Computed values

PBEsol run on AlGa3S2Se4 in Cm finished: relative permittivity εr (electronic contribution, averaged over directions) = 5.588, n_avg (long-wavelength limit, mean over directions) = 2.364
r2SCAN+D3(BJ)-ATM run on CaGa4P4S in R3m finished: relative permittivity εr (electronic contribution, averaged over directions) = 8.280, n_avg (long-wavelength limit, mean over directions) = 2.877
r2SCAN run on BeMg3Te4 in Cm finished: relative permittivity εr (electronic contribution, averaged over directions) = 5.437, n_avg (long-wavelength limit, mean over directions) = 2.332
r2SCAN run on Mg2SiSe4 in Fd-3m (remark: doubtful) finished: relative permittivity εr (electronic contribution, averaged over directions) = 7.109, n_avg (long-wavelength limit, mean over directions) = 2.666
PBEsol run on K2Na2Mg3ZnP4 in Fmm2 (remark: doubtful) finished: relative permittivity εr (electronic contribution, averaged over directions) = 7.181, n_avg (long-wavelength limit, mean over directions) = 2.680
r2SCAN+D3(BJ)-ATM run on ZnAlBO4 in I-4, under an applied pressure of 12 GPa finished: relative permittivity εr (electronic contribution, averaged over directions) = 2.982, n_avg (long-wavelength limit, mean over directions) = 1.727, ne − no = -0.004
SOGGA run on K2TaNbO6 in Imm2 finished: relative permittivity εr (electronic contribution, averaged over directions) = 5.507, n_avg (long-wavelength limit, mean over directions) = 2.347 [observed: KTa0.5Nb0.5O3 (alloy): refractive index 2.275 (film, at 488 nm)]
PBEsol run on RbLiHgTe2 in I-4m2 (remark: doubtful) finished: relative permittivity εr (electronic contribution, averaged over directions) = 8.297, n_avg (long-wavelength limit, mean over directions) = 2.881
r2SCAN run on Rb2NaLiZn2O4 in Cm finished: relative permittivity εr (electronic contribution, averaged over directions) = 3.278, n_avg (long-wavelength limit, mean over directions) = 1.810
AK13 run on Ba3MgO4 in P63/mmc finished: relative permittivity εr (electronic contribution, averaged over directions) = 3.944, n_avg (long-wavelength limit, mean over directions) = 1.986, ne − no = 0.031
r2SCAN+D4 run on Li2TlGaS4 in I-4 finished: relative permittivity εr (electronic contribution, averaged over directions) = 5.257, n_avg (long-wavelength limit, mean over directions) = 2.293, ne − no = 0.098
r2SCAN run on NaAg2BiBr6 in R3 finished: relative permittivity εr (electronic contribution, averaged over directions) = 4.334, n_avg (long-wavelength limit, mean over directions) = 2.082, ne − no = -0.025
r2SCAN run on Ga2AsPS6Se2 in P1 finished: relative permittivity εr (electronic contribution, averaged over directions) = 5.619, n_avg (long-wavelength limit, mean over directions) = 2.370
PBEsol run on MgCd4Se5 in I-4 (remark: doubtful) finished: relative permittivity εr (electronic contribution, averaged over directions) = 7.006, n_avg (long-wavelength limit, mean over directions) = 2.647
PBEsol run on Ca8N4Se in F-43m (remark: doubtful) finished: relative permittivity εr (electronic contribution, averaged over directions) = 9.963, n_avg (long-wavelength limit, mean over directions) = 3.156
r2SCAN+D3(BJ) run on AlGaV2O8 in Cm finished: relative permittivity εr (electronic contribution, averaged over directions) = 4.898, n_avg (long-wavelength limit, mean over directions) = 2.213
r2SCAN run on MgCdZn2Te4 in Cm finished: relative permittivity εr (electronic contribution, averaged over directions) = 6.947, n_avg (long-wavelength limit, mean over directions) = 2.636
PBEsol run on CdZn3S2Se2 in P3m1 (remark: doubtful) finished: relative permittivity εr (electronic contribution, averaged over directions) = 6.803, lattice thermal conductivity (κxx + κyy + κzz)/3 at 300 K = 8.776 W m-1 K-1, in-plane (⊥ c) lattice thermal conductivity at 300 K = 9.536 W m-1 K-1, lattice thermal conductivity κL along c at 300 K = 7.257 W m-1 K-1, average κL at 300 K (isotopically pure) = 9.076 W m-1 K-1, n_avg (long-wavelength limit, mean over directions) = 2.608
PBEsol run on KRhSe2 in P-3m1 (remark: doubtful) finished: relative permittivity εr (electronic contribution, averaged over directions) = 12.02, lattice thermal conductivity (κxx + κyy + κzz)/3 at 300 K = 6.966 W m-1 K-1, in-plane (⊥ c) lattice thermal conductivity at 300 K = 9.297 W m-1 K-1, lattice thermal conductivity κL along c at 300 K = 2.303 W m-1 K-1, average κL at 300 K (isotopically pure) = 7.136 W m-1 K-1, n_avg (long-wavelength limit, mean over directions) = 3.467
r2SCAN run on SnSeS in I212121 finished: relative permittivity εr (electronic contribution, averaged over directions) = 5.608, n_avg (long-wavelength limit, mean over directions) = 2.368
r2SCAN run on CaPb2SnTe4 in P4/mmm (remark: doubtful) finished: relative permittivity εr (electronic contribution, averaged over directions) = 20.07, n_avg (long-wavelength limit, mean over directions) = 4.479
PBEsol run on BaPb3S4 in Cmmm, +1.6% [010] uniaxial strain, lateral dimensions fixed (remark: doubtful) finished: relative permittivity εr (electronic contribution, averaged over directions) = 11.86, n_avg (long-wavelength limit, mean over directions) = 3.443
LDA run on yttrium oxybromide (YOBr) in P4/nmm finished: relative permittivity εr (electronic contribution, averaged over directions) = 4.158, n_avg (long-wavelength limit, mean over directions) = 2.039, ne − no = -0.194
PBEsol run on Mg3HfTi2Ir3Al3 in Imm2 (remark: doubtful) finished: relative permittivity εr (electronic contribution, averaged over directions) = 20.13, n_avg (long-wavelength limit, mean over directions) = 4.487